Calculated properties

According to DFT-HSE06, C$_{26}$H$_{24}$N$_2$O$_{10}$S$_2$Zn (space group P$\bar{1}$) has a theoretical bandgap of 3.56 eV.